formula & system & functional & remark & thermodynamic charge transition level ε(+4/+3) referenced to the GaN valence band maximum [eV] \\
\hline
a Ga vacancy near the interface of Al2O3 on GaN(0001) & 3.4 Å into the GaN from interface 1, the Ga face, (0001), of GaN against Al2O3, at a site bonded to 4 N & TASK & one site in one model; one charge is only metastable; the defect moves or rebonds away from this site; includes a wider rearrangement of the stack; not converged with the cell's size; the same calculation in HSE06 missed its lab check & -0.14 \\